Si3C2Ge (space group Cm), -0.75% biaxial strain in the (001) plane by DFT (r2SCAN) → lattice constant a 12.01 Å, lattice constant b 3.269 Å, c lattice constant 8.340 Å, mass per unit volume 3.820 g/cm3, average nearest-neighbor distance 1.973 Å, shortest Si–X distance (X in the first shell) 1.878 Å
GeSnSi4N8 (space group P1), +1.2% uniaxial strain along [100] by DFT (PBEsol) → atomic volume 11 A^3/atom
rhombohedral K$_2$ReCl$_3$Br$_3$ (space group R3m), +3% shear deformation between [0001] and [1$\bar{1}$00] by DFT (PBE) → calculated energy band gap 1.0 eV
trigonal TiMoSe$_2$Te$_2$ (space group P3m1) by r²SCAN+D3(BJ) (remark: doubtful) → DOS near E$_F$ (about ±0.2 eV) 0.180 states/eV per atom
monoclinic Sc$_2$In$_3$AlN$_6$ (space group Pm), uniaxially strained by -2% along [100] by DFT (r2SCAN) → hole eff. mass (directional harmonic avg.) 0.667 m₀, energy relative to the unstrained structure 4.866 meV/atom, uniaxial normal stress (compression negative) -6.606 GPa
monoclinic Ce$_2$TaPO$_8$ (space group Cm) by HSE06+D3(BJ) → magnetic moment 0.2 μB per atom
monoclinic AgCu$_2$Al$_6$ (space group P2/m) by PET-OMAD-S (machine-learned potential) → B$_0$ 87 GPa
orthorhombic IrPt$_2$NiAl$_4$ (space group Pmm2), at the lattice parameters of IrCo$_2$NiAl$_4$ by DFT (r2SCAN) → DOS near E$_F$ (about ±0.2 eV) 0.324 states/eV per atom